Task: estimate the scalar-relativistic LDA result for an isolated pair of neutral Si and Zr atoms (lowest electronic state found, spin-unrestricted) (remark: unlike r2SCAN's).
Answer: excess of α over β electrons at an interatomic distance of 1.4 Å 0.00 and excess of α over β electrons at an interatomic distance of 1.5 Å 0.00

Q: What does LAK on r²SCAN geometries give for a Ga atom (bonded to 4 O; 3.60 Å from the defect) at an O vacancy (charge 0; the missing O was bonded to 3 Ga; nearest metals Ga at 1.4 Å, Ga at 1.6 Å, Ga at 2.1 Å, Ga at 2.8 Å and Ga at 3.4 Å) in amorphous multicomponent oxide with In, Ga and Zn cations in a mole ratio of 1:4:1 (remark: such values missed their lab check; a learned potential made the glass)?
A: The NQCC C_Q for Ga-71 is -17.0 MHz.

Task: estimate the DFT (r2SCAN) result for an O atom (bonded to 1 In, 1 Ga and 1 Zn; 3.24 Å from the defect) at an O vacancy holding one H (charge +1; as H on metal; the missing O was bonded to 2 In, 1 Ga and 1 Zn; nearest metals In at 2.1 Å, In at 2.3 Å, Ga at 2.3 Å, Zn at 3.0 Å and Zn at 3.4 Å) in amorphous In-Ga-Zn oxide (In:Ga:Zn = 2:1:3) (remark: such values missed their lab check; a learned potential made the glass).
Answer: C_Q(¹⁷O) 4.46 MHz and EFG tensor asymmetry 0.82

Q: What does PBEsol on HSE06 geometries give for the point defect Y<sub>Si</sub> in 4H-SiC (4H polytype, charge 0, spin 1/2, on the quasi-cubic site of Si, about Cs symmetry, nucleus: C with 3 Si at 1.85 to 1.88 Å and 1 Y at 2.23 Å, with the most spin)?
A: The ¹³C isotropic hyperfine parameter a<sub>iso</sub> is 44.8 MHz, the ¹³C anisotropic hyperfine parameter b (A∥ = a + 2b) is 38.4 MHz and the Voronoi spin population of the atom is 0.406 electrons.

Q: What does HSE06 ΔSCF on r²SCAN+rVV10 geometries give for a Cl atom (bonded to 2 Hf of the surface) of the adsorbed product of the step MoO2Cl2 → MoO2Cl* + Cl* on clean monoclinic HfO<sub>2</sub>(-111) slab (at a coverage of 0.76/nm²) (remark: not checked against measurements; the product may have lower forms)?
A: The Cl 2p3/2 binding energy minus that of Cl bonded to Mo in gaseous MoO<sub>2</sub>Cl<sub>2</sub> is -3.13 eV.

Q: What does DFT (LDA) give for wurtzite-type Al<sub>0.75</sub>Sc<sub>0.25</sub>N with yttrium substituted on 16.7% of the cation sites ((0001) film, 0% biaxial strain, one Al<sub>28</sub>Sc<sub>12</sub>Y<sub>8</sub>N<sub>48</sub> SQS) (remark: not checked against measurements)?
A: The basal-plane static dielectric constant at fixed strain is 10.69 and the c-axis static dielectric constant, strain-clamped is 15.21.

Q: What does r²SCAN+rVV10 give for tetrakis(ethylmethylamido)hafnium adsorbed on a full inhibitor layer of acetic acid (bound by AcOH → C2H3O2* + ½ H2; 6.7 per nm²), less one molecule per cell, on bare copper(111) (in-plane cell area 1.48 nm²)?
A: The minimum molecule–inhibitor H–H distance is 2.27 Å, the Δz of the precursor's Hf from the undisturbed layer's top heavy atom, positive above it is 3.8 Å and the adsorbate net charge from Bader analysis is 0.02 e.

Q: What does DD-PBE0 on HSE06 geometries give for C on N's site in wurtzite AlN (space group P63mc) (charge 0, spin 1/2, about Cs symmetry, nucleus: Al with 3 N at 1.89 Å and 1 C at 1.93 Å, 1.93 Å from the atom with the most spin)?
A: The e²qQ/h of ²⁷Al is -5.06 MHz and the Voronoi spin population of the atom is 0.004 electrons.

Q: What does ωB97X-D3(BJ) give for the gas-phase oxygen transfer Ir(acac)(CO)2 + N2O → IrO(acac)(CO)2 + N2 (acac: acetylacetonate)?
A: The relative entropy ΔS of the singlet TS in step 2 of 2 at 298 K and 1 bar (separated reactants as zero) is -122.6 J/(mol K) and the vibrational zero-point term in H(TS) − H(separated reactants) for elementary step 2 of 2 along the singlet route is -8.6 kJ/mol.

Q: What does r²SCAN+rVV10//rev-vdW-DF2 give for the TiSi<sub>2</sub> (131) surface (space group Fddd) (outer planes as cut: TiSi2/TiSi/Si/TiSi2 at depths of 0.0/1.7/1.8/2.3 Å, axes: 4.8 × 8.3 × 8.5 Å) (remark: not checked against measurements; the surface reconstructs far from this termination)?
A: The γ<sub>surf</sub> is 2.35 J/m².

Task: estimate the r²SCAN+rVV10 result for a freestanding (011)-oriented ZrO<sub>2</sub> thin film 8 cation layers thick, cut from the ferroelectric orthorhombic Pca2_1 phase (polar axis: c, adsorbed NH<sub>3</sub>: 1 per face, cell area: 38 Å²) (remark: not checked against measurements; it may have no barrier to the lower form; sensitive to the arrangement of H; only metastable; the k-mesh can miss a band edge).
Answer: ionization potential (IP) on the positive-polarization side 3.81 eV, IP (P⁻ surface) 5.74 eV, electron affinity (EA) on the face with positive polarisation charge 1.82 eV, P− surface electron affinity 3.76 eV and theoretical band gap (counting any surface states) 1.99 eV

Task: estimate the RPBE//rev-vdW-DF2 result for bond scission in SiCl<sub>3</sub>F* yielding SiCl<sub>3</sub>* + F* on hexagonal MoSi<sub>2</sub>(10-11) terminated by Si atoms.
Answer: E<sub>TS</sub> − E(gas-phase reactant) 1.42 eV

Q: What does transition-state theory on r²SCAN+rVV10 give for (cyclopentadienyl)tris(dimethylamido)hafnium adsorbed on a full inhibitor layer of trimethoxy(propyl)silane (bound by Si(nPr)(OMe)3 → SiC5H13O2* + CH2O* + ½ H2; 2.0 per nm²), less one molecule per cell, on bare tungsten(110) (in-plane cell area 1.48 nm²) (remark: not checked against measurements; the reference layer relaxed to a lower form; with estimated vibrations)?
A: The Arrhenius activation energy of molecular desorption at 250 °C is 1.93 eV, the log10 of the pre-exponential for desorption of the adsorbed molecule without reaction, in s⁻¹, at 250 °C is 24.0, the log10(k<sub>des</sub>/s⁻¹) for molecular desorption at 150 °C is 1.0, the log10(k<sub>des</sub>/s⁻¹) for molecular desorption at 250 °C is 5.4 and the log10(k<sub>des</sub>/s⁻¹) for molecular desorption at 350 °C is 8.4.

Q: What does LAK on r²SCAN geometries give for an O atom (bonded to 2 Ga and 1 Zn; 3.77 Å from the defect) at interstitial H (charge -1; as a hydroxyl; nearest metals Zn at 2.4 Å, Ga at 2.6 Å, In at 2.6 Å, In at 2.9 Å and Zn at 3.2 Å) in InGaZnO<sub>4</sub> (amorphous) (remark: such values missed their lab check; a learned potential made the glass; it may ionize in a larger cell; metals trap two of the electrons, and in HSE06 such forms are almost never as stable as charge +1; includes a lasting rearrangement of the glass)?
A: The C_Q(¹⁷O) is 3.03 MHz.

Task: estimate the rev-vdW-DF2 result for the reaction 2 MoOCl3(g) + Si2H6(g) → Mo(s) + MoO2Cl2(g) + 2 SiCl2(g) + 3 H2(g) (remark: this method missed its lab check, putting depositions too far uphill).
Answer: ΔE<sub>rxn</sub> (electronic) -0.17 eV, reaction free energy at 200 °C with each gas at 1 bar -1.84 eV, reaction free energy at 300 °C with each gas at 1 bar -2.15 eV and reaction free energy at 400 °C with each gas at 1 bar -2.46 eV

Q: What does DD-PBE0 give for interstitial H in amorphous In-Ga-Zn oxide (In:Ga:Zn = 3:1:2) (mean over samples) (remark: a learned potential made the glass; the activation energy is too high, to judge by measurements)?
A: The long-range migration enthalpy E<sub>m</sub> from the ground-state site, q = +1 is 1.29 eV.

Q: What does PBEsol + Boltzmann transport with a constant mean free path give for HfRuSi (space group Ima2) (r2SCAN structure, axes c < a < b) (remark: not checked against measurements)?
A: The three-axis-averaged transverse orbital Δρ/ρ(0) at Bℓ = 100 T nm (ℓ the mean free path) is 1.9 %, the three-axis-averaged transverse orbital Δρ/ρ(0) at Bℓ = 1000 T nm (ℓ the mean free path) is 43 %, the longitudinal orbital magnetoresistance Δρ/ρ at Bℓ = 100 T nm, averaged over three axes is 0.55 % and the longitudinal orbital magnetoresistance Δρ/ρ at Bℓ = 1000 T nm, averaged over three axes is 10 %.

Task: estimate the ωB97X-D3(BJ) result for gaseous GeCl4 (name: germanium tetrachloride).
Answer: zero point energy (ZPE) 0.162 eV, lowest harmonic wavenumber ν̃_min 126 1/cm and max. harmonic vib. freq. 480 1/cm

Q: What does HISS give for an N dangling bond (back-bonded to two Si atoms) with added H near the Si<sub>3</sub>N<sub>4</sub>/Si(001) interface (3.1 Å into the a-Si<sub>3</sub>N<sub>4</sub> from interface 1) (remark: one site in one model; shallow levels aren't counted; a lower structure may be missing)?
A: The defect charge stable across the Si bandgap is 0.00 e.

Q: What does RPBE ΔSCF on r²SCAN+rVV10 geometries give for a surface Ir atom (bonded to O and 9 Ir, and to O of the adsorbate; 1.1 Å below the adsorbate-free surface's top heavy atom; one of 2 alike) beside intact adsorbed O3 on p(2×2)-O/Ir(111) (0.25 ML, fcc hollow) (at a coverage of 0.98/nm²) (remark: at best metastable, as a reacted form is lower)?
A: The iridium 4f7/2 electron binding energy below the Fermi level after calibration against a single experimental peak is 60.97 eV and the Ir 4f7/2 CLS relative to the substrate component is 0.17 eV.

Q: What does rev-vdW-DF2 give for the reaction Ta((CH3)3CN)* → Ta(CH3C(CH2)(CH3)N)* + H* on Al-terminated Al3Ta(110) (remark: this method puts whole depositions too far uphill)?
A: The energy of reaction with all species adsorbed separately is 0.59 eV.

Task: estimate the r²SCAN on r²SCAN+rVV10 geometries result for a surface Rh atom (bonded to 9 Rh, and to Cl of the adsorbate; level with the adsorbate-free surface's top heavy atom; one of 5 alike) beside reacted SiMeCl3 (split into CH3Cl2Si (on Rh) and Cl (on Rh)) on clean (111) surface of rhodium (at a coverage of 1.01/nm²) (remark: other products may be lower).
Answer: ground-state QTAIM charge of Rh 0.07 e, Q<sub>Bader</sub> of Rh (final state, incl. core-hole charge) -0.06 e and difference between the highest and lowest initial-state Rh 3d5/2 shifts of like atoms 0.10 eV

Q: What does r²SCAN+rVV10 give for (001)-oriented polar orthorhombic Hf<sub>0.5</sub>Zr<sub>0.5</sub>O<sub>2</sub> (space group Pca2_1) between short-circuited (110)-oriented tungsten electrodes (8-cation-layer monodomain film, cation-ordered, sharp interfaces, bcc W electrodes strained to the film lattice, 1/2 excess N per terminal cation at the top interface, P referenced to cubic fluorite and directed toward the top electrode) (remark: not checked against measurements; includes any change in the interface's reconstruction)?
A: The nitrogen addition energy measured from the stoichiometric interface, with an uncorrected N<sub>2</sub> reference at 0 K is -2.25 eV per N added.

Q: What does PBE0-D3(BJ) on r²SCAN+rVV10 geometries give for the reaction Si-H + CH3OH → Si-OCH3 + H2 of one molecule with one Si-H bond in amorphous silicon nitride with 20 at.% incorporated H (SiN:H, simulated as Si<sub>44</sub>N<sub>62</sub>H<sub>26</sub>) (at one 1.47 Å Si–H bond selected for a low transition-state energy, attacked Si coordinated by 1 H and 3 N, leaving H by 1 Si) (remark: barely checked against measurements; the glass is a bond-switching model; probably about 0.2 eV too low, to judge by coupled cluster on molecules)?
A: The E<sub>TS</sub> (vs. free gas + empty glass) is 1.08 eV and the activation barrier ΔE‡ referenced to the molecule's most stable precursor state at the bond is 2.02 eV.